{"formula": "triclinic Pb4Cu4TeSSe4", "sg": "P-1", "xc": "DFT (r2SCAN)", "volume [Å³/atom]": 23.8}
{"formula": "Y2Co4SiGe", "sg": "Amm2", "case": "spins ferromagnetic", "xc": "DFT-PBEsol", "energy of formation [eV/atom]": -0.58}
{"formula": "Ge2SeTe", "case": "two-dimensional structure, under an in-plane biaxial strain of +1.5%", "xc": "DFT (r2SCAN)", "remark": "doubtful: it relaxed to a cell whose proportions differ from the given one's by over 8%", "lowest optical phonon at the zone centre (negative if imaginary) [cm⁻¹]": 66.60}
{"formula": "cubic TiAuNiGa", "sg": "F-43m", "xc": "LAK", "density of states within about 0.2 eV of the Fermi level [states/eV per atom]": 0.577, "mean Fermi velocity [10⁵ m/s]": 4.247}